| Crystal | Space group | Method | E_f [eV per atom] |
|---|---|---|---|
| TiZr2N3 | P-3m1 | GGA-PBE | -1.72 |